Simulation summary

At the HSE06 with spin–orbit coupling level, conduction-band electrons in ordered Sn₀.₅Ge₀.₅O₂ (Cmmm) shows a Seebeck coefficient at 900 K (doping 1e+18 per cm³) of -453 μV/K, a Seebeck coefficient at 900 K (doping 1e+19 per cm³) of -260 μV/K and a Seebeck coefficient at 900 K (doping 1e+20 per cm³) of -98 μV/K. At the HSE06 with spin–orbit coupling level, holes in tricalcium tungstate (C2/m) (remark: The holes are so heavy that they may hop rather than move in bands, which the calculation assumes) shows a Seebeck coefficient at 900 K (doping 1e+18 per cm³) of 888 μV/K, a Seebeck coefficient at 900 K (doping 1e+19 per cm³) of 689 μV/K, a Seebeck coefficient at 900 K (doping 1e+20 per cm³) of 491 μV/K and a Seebeck coefficient at 900 K (doping 1e+21 per cm³) of 292 μV/K. According to r2SCAN with spin–orbit coupling, holes in MgH₄C₄O₆ (C2/c) (remark: The holes are so heavy that they may hop rather than move in bands, which the calculation assumes) has a Seebeck coefficient at 900 K (doping 1e+18 per cm³) of 801 μV/K, a Seebeck coefficient at 900 K (doping 1e+19 per cm³) of 603 μV/K, a Seebeck coefficient at 900 K (doping 1e+20 per cm³) of 404 μV/K and a Seebeck coefficient at 900 K (doping 1e+21 per cm³) of 202 μV/K. According to r2SCAN with spin–orbit coupling, holes in Ba1 Li2 Mg1 O8 P2 (P3̄) has a Seebeck coefficient at 900 K (doping 1e+18 per cm³) of 867 μV/K, a Seebeck coefficient at 900 K (doping 1e+19 per cm³) of 668 μV/K, a Seebeck coefficient at 900 K (doping 1e+20 per cm³) of 470 μV/K and a Seebeck coefficient at 900 K (doping 1e+21 per cm³) of 271 μV/K. According to HSE06 with spin–orbit coupling, conduction-band electrons in Ba3 O9 Sb2 Sr1 (P1̄) has a Seebeck coefficient at 900 K (doping 1e+18 per cm³) of -523 μV/K, a Seebeck coefficient at 900 K (doping 1e+19 per cm³) of -327 μV/K and a Seebeck coefficient at 900 K (doping 1e+20 per cm³) of -145 μV/K. At the r2SCAN with spin–orbit coupling level, holes in zircon-type thorium germanate shows a Seebeck coefficient at 900 K (doping 1e+18 per cm³) of 821 μV/K, a Seebeck coefficient at 900 K (doping 1e+19 per cm³) of 623 μV/K, a Seebeck coefficient at 900 K (doping 1e+20 per cm³) of 424 μV/K and a Seebeck coefficient at 900 K (doping 1e+21 per cm³) of 224 μV/K. At the r2SCAN with spin–orbit coupling level, conduction-band electrons in cubic zirconium vanadate (Pa3̄) shows a Seebeck coefficient at 900 K (doping 1e+18 per cm³) of -723 μV/K, a Seebeck coefficient at 900 K (doping 1e+19 per cm³) of -524 μV/K, a Seebeck coefficient at 900 K (doping 1e+20 per cm³) of -328 μV/K and a Seebeck coefficient at 900 K (doping 1e+21 per cm³) of -143 μV/K. At the HSE06 with spin–orbit coupling level, holes in gallium(II) sulfide (R3̄m) shows a Seebeck coefficient at 900 K (doping 1e+18 per cm³) of 624 μV/K, a Seebeck coefficient at 900 K (doping 1e+19 per cm³) of 426 μV/K, a Seebeck coefficient at 900 K (doping 1e+20 per cm³) of 233 μV/K and a Seebeck coefficient at 900 K (doping 1e+21 per cm³) of 75 μV/K. According to r2SCAN with spin–orbit coupling, holes in germanium(IV) sulfate (C2/c) (remark: The holes are so heavy that they may hop rather than move in bands, which the calculation assumes) has a Seebeck coefficient at 900 K (doping 1e+18 per cm³) of 909 μV/K, a Seebeck coefficient at 900 K (doping 1e+19 per cm³) of 710 μV/K, a Seebeck coefficient at 900 K (doping 1e+20 per cm³) of 512 μV/K and a Seebeck coefficient at 900 K (doping 1e+21 per cm³) of 314 μV/K. At the r2SCAN with spin–orbit coupling level, holes in CdSnAsP (I212121) (remark: The undoped crystal's own electrons and holes change the coefficient by 10 μV/K or more up to 10¹⁸ per cm³ at 600 K and up to 10¹⁹ at 900 K, and the second set's often at heavier doping and lower temperature too. Those values, of which some even have their sign reversed, hang on the gap, and on giving electrons and holes the same relaxation time. r2SCAN usually makes a gap too narrow. HSE06 gives these bands a gap of 0.75 eV) shows a Seebeck coefficient at 900 K (doping 1e+18 per cm³) of -66 μV/K, a Seebeck coefficient at 900 K (doping 1e+19 per cm³) of 388 μV/K, a Seebeck coefficient at 900 K (doping 1e+20 per cm³) of 271 μV/K and a Seebeck coefficient at 900 K (doping 1e+21 per cm³) of 119 μV/K. At the r2SCAN with spin–orbit coupling level, holes in zinc blende beryllium selenide shows a Seebeck coefficient at 900 K (doping 1e+18 per cm³) of 661 μV/K, a Seebeck coefficient at 900 K (doping 1e+19 per cm³) of 464 μV/K, a Seebeck coefficient at 900 K (doping 1e+20 per cm³) of 273 μV/K and a Seebeck coefficient at 900 K (doping 1e+21 per cm³) of 122 μV/K. At the HSE06 with spin–orbit coupling level, holes in Ca4Bi2O (I4/mmm) shows a Seebeck coefficient at 900 K (doping 1e+18 per cm³) of 514 μV/K, a Seebeck coefficient at 900 K (doping 1e+19 per cm³) of 337 μV/K and a Seebeck coefficient at 900 K (doping 1e+20 per cm³) of 158 μV/K.